Calculated properties

[rSCAN] RbLiCdTe2 (I-4m2): calculated direct band gap = 1.893 eV